First-principles data

| Compound | Case | Theory | Remark | Lowest eigenvalue of the saddle-point elastic dipole tensor relative to the orientation-averaged ground state (positive for lattice expansion) [eV] | Second-largest eigenvalue of the migration dipole tensor P_sad − ⟨P_gs⟩, ground state averaged over its orientations, positive sign for dilation [eV] | max. principal value of the migration dipole tensor, transition state minus orientational average of the ground state (> 0 for expansion) [eV] |
|---|---|---|---|---|---|---|
| ferroelectric orthorhombic HfO2 | vacancy-assisted diffusion of substitutional N on O sites, path: the lowest for long-range travel along one line, charge -1 | r²SCAN | a change of spin could lower the barrier; a rival form or path lies close; not checked against measurements | -4.2 | 1.9 | 13.3 |
| 4H-SiC | vacancy-assisted diffusion of substitutional Sb on Si sites, path: the lowest for long-range travel within one plane, charge +1 | HSE06 | a rival form or path lies close; the supercell may bias an open shell's anisotropy; not checked against measurements | 6.7 | 9.6 | 34.3 |